When a single Hf adatom on Pt(111) is calculated with transition-state theory on PBEsol with r2SCAN+rVV10's prefactor (remark: the same calculation in r2SCAN+rVV10 missed its lab check on barriers), the rate per path of hopping in the easiest direction (25 °C) is 4.9e+08 s⁻¹, the rate per path of hopping in the easiest direction (100 °C) is 2.7e+09 s⁻¹, the rate per path of hopping in the easiest direction (250 °C) is 1.9e+10 s⁻¹ and the rate per path of hopping in the easiest direction (400 °C) is 5.5e+10 s⁻¹.